Calculated properties

gaseous Pt(CH3)3Cp, 10 Pa in 100 Pa of N2 by unimolecular rate theory on ωB97M-V//PBE0-D3(BJ) (remark: this method missed its lab check on main-group rates; faster routes may be missing) → log10 of the upper-bound overall first-order rate of one-step unimolecular decomposition in s⁻¹ at 300 °C -0.8, log10 of the upper-bound overall first-order rate of one-step unimolecular decomposition in s⁻¹ at 400 °C 2.1
gaseous Ru(PF3)5, at 10 Pa with 100 Pa N2 as the bath gas by unimolecular rate theory on PBE0-D3(BJ) (remark: the same calculation in ωB97M-V missed its lab check on main-group rates) → log10 of the upper-bound overall first-order rate of one-step unimolecular decomposition in s⁻¹ at 200 °C -0.6